Calculated properties

4H-SiC, magnesium–fluorine complex (Mg_Si–Fᵢ), 4H polytype, charge +1, spin 1, on the quasi-cubic site of Si, about Cs symmetry, nucleus: Si with 4 C at 1.85 to 1.89 Å, 1.85 Å from the atom with the most spin, mean of 2 alike, the higher in isotropic coupling's size of 2 such by r2SCAN on HSE06 geometries (remark: the isotropic part lacks core polarization) -> isotropic ²⁹Si hyperfine parameter A_iso 13.0 MHz, silicon-29 dipolar hyperfine coupling constant (A∥ − A_iso)/2 -0.28 MHz